When LiAuSe (Cmcm) is calculated with r2SCAN+rVV10, the min ω_opt(Γ) is 30 1/cm and the max. Gamma-point phonon frequency (incl. LO/TO splitting) is 439 1/cm.

When Bi4CdTe7 (P-3m1, trigonal) is calculated with r2SCAN+rVV10, the min ω_opt(Γ) is 15 1/cm and the max. Gamma-point phonon frequency (incl. LO/TO splitting) is 146 1/cm.

When K3Be4(P3O10)(PO4)2 (C2, monoclinic) is calculated with r2SCAN+rVV10, the min ω_opt(Γ) is -8 1/cm and the max. Gamma-point phonon frequency (incl. LO/TO splitting) is 1308 1/cm.

When Zn(SeCN)2 (I-4) is calculated with r2SCAN+rVV10, the min ω_opt(Γ) is 62 1/cm and the max. Gamma-point phonon frequency (incl. LO/TO splitting) is 2219 1/cm.

When TlAgSe (P4/nmm, tetragonal) is calculated with r2SCAN+rVV10, the min ω_opt(Γ) is 33 1/cm and the highest vibrational frequency is 149 1/cm.

We ran r2SCAN+rVV10 on CsCaLuF6 (F-43m, cubic) and found that its min ω_opt(Γ) is 82 1/cm and its max. Gamma-point phonon frequency (incl. LO/TO splitting) is 531 1/cm.

When RbK2Ba3P3 (Amm2, orthorhombic) is calculated with r2SCAN+rVV10, the min ω_opt(Γ) is 45 1/cm, the max. Gamma-point phonon frequency (incl. LO/TO splitting) is 255 1/cm and the mean wavenumber of the polar vibrational modes is 64 1/cm.

We ran r2SCAN+rVV10 on RuOsGe2Si (Pbcn) and found that its min ω_opt(Γ) is 75 1/cm, its max. Gamma-point phonon frequency (incl. LO/TO splitting) is 471 1/cm and its mean wavenumber of the polar vibrational modes is 101 1/cm.

We ran DFT (PBEsol) on ZrNiSiH (P-6m2) and found that its min ω_opt(Γ) is 84 1/cm and its highest Γ-point phonon frequency without LO–TO splitting is 862 1/cm.

We ran r2SCAN+rVV10 on Sr2YSbO6 (Fm-3m, cubic) and found that its min ω_opt(Γ) is -173 1/cm and its max. Gamma-point phonon frequency (incl. LO/TO splitting) is 829 1/cm.

We ran r2SCAN+rVV10 on LuAgSe2 (P-3m1, trigonal) and found that its min ω_opt(Γ) is 45 1/cm and its max. Gamma-point phonon frequency (incl. LO/TO splitting) is 201 1/cm.

When LaAg(IO3)4 (Cc) is calculated with r2SCAN+D4, the min ω_opt(Γ) is 32 1/cm, the max. Gamma-point phonon frequency (incl. LO/TO splitting) is 844 1/cm and the smallest principal static dielectric constant is 10.58.

When ZnAl2SiP4 (P2221) is calculated with r2SCAN+rVV10, the min ω_opt(Γ) is 100 1/cm and the max. Gamma-point phonon frequency (incl. LO/TO splitting) is 517 1/cm.

We ran r2SCAN+rVV10 on PdTeO3 (C2/m, monoclinic) and found that its min ω_opt(Γ) is 95 1/cm and its max. Gamma-point phonon frequency (incl. LO/TO splitting) is 765 1/cm.

We ran r2SCAN+D4 on YBi2O3Cl3 (P2_1/m, monoclinic) and found that its min ω_opt(Γ) is 55 1/cm, its max. Gamma-point phonon frequency (incl. LO/TO splitting) is 564 1/cm and its smallest principal static dielectric constant is 10.05.

We ran r2SCAN+rVV10 on BiScB2S6 (R-3, rhombohedral) and found that its min ω_opt(Γ) is 50 1/cm and its max. Gamma-point phonon frequency (incl. LO/TO splitting) is 865 1/cm.